Crystal & Symmetry & Theory & Average electron effective mass [m₀] \\
\hline
orthorhombic HfNAt & Pmmn & SCAN+rVV10 & 0.39 \\